First-principles data

Within DFT-r2SCAN, the (100) surface of BiMgO(AsO$_{4}$) [P$\bar{1}$, #2] (outermost layer BiO, subsurface O) is found to have a computed band gap at the surface of 4.07 eV.

Within r²SCAN with HSE06 band edges, a S monovacancy in Ag$_{2}$CuAsS$_{4}$ [I$\bar{4}$, #82] (growth conditions most conducive to defect formation) (remark: further charges may be stable) is found to have a formation energy at the VBM for charge state 0 of 0.74 eV.